Simulation summary

With PET-MAD (a learned potential), we obtain for a Σ5(210) grain boundary in Cu with its tight atom taken out, in a 4-fold cell an E$_{seg}$ per defect of -0.87 eV, a grain boundary energy of 1.06 J/m2 and a GB expansion e$_{GB}$ of 0.307 angstrom.
With r2SCAN meta-GGA, we obtain for a Σ27(115) grain boundary in Cu, second form, with O for its roomy atom an E$_{seg}$ per defect of -1.12 eV, a grain boundary energy of -0.265 J/m2, a GB expansion e$_{GB}$ of 0.637 angstrom and a resistance-area product of 0.9483 fΩ m².
With PET-MAD (a learned potential), we obtain for a (10-14) grain boundary in Ru, second form, with C in hole 2 and its tight atom taken out an E$_{seg}$ per defect of -1.22 eV, a grain boundary energy of 1.48 J/m2 and a GB expansion e$_{GB}$ of 0.514 angstrom.
Calculations on a Σ3 twist (110) grain boundary in Cu with S for its roomy atom with PET-MAD (a learned potential, grain ang: 16, relaxed ang: 11) yield an E$_{seg}$ per defect of -0.396 eV, a grain boundary energy of 0.53 J/m2 and a GB expansion e$_{GB}$ of 0.830 angstrom.
Calculations on the S-doped Ru (21-30) GB (substitutional, tight site) with PET-MAD (a learned potential) yield an E$_{seg}$ per defect of -1.65 eV and a GB expansion e$_{GB}$ of 0.548 angstrom.
Calculations on the Ru(20-23) GB with O_i at sites 1 and 3 and O_Ru at the large-volume site with LDA (VASP, on a learned potential's structure) yield an E$_{seg}$ per defect of -1.80 eV and a grain boundary energy of -0.921 J/m2.
With r2SCAN (our DFT code, relaxing), we obtain for a Σ3(111) grain boundary in Mo with S for its tight atom an E$_{seg}$ per defect of -2.66 eV, a GB expansion e$_{GB}$ of 0.941 angstrom and a resistance-area product of 1.275 fΩ m².
Calculations on the Cu Σ5(310) GB with interstitial C (site 1) in a 2× supercell with PET-MAD (a learned potential) yield an E$_{seg}$ per defect of -0.736 eV and a GB expansion e$_{GB}$ of 0.377 angstrom.
With PET-MAD (a learned potential), we obtain for the Ru (11-21) GB with V_Ru (tight site) an E$_{seg}$ per defect of -0.846 eV and a GB expansion e$_{GB}$ of 0.410 angstrom.